formula; symmetry; method; formation energy [eV per atom]
YCo2Ga; Pmma; DFT-r2SCAN; -0.3
half-Heusler TiCoSb; F-43m; DFT-r2SCAN; -0.7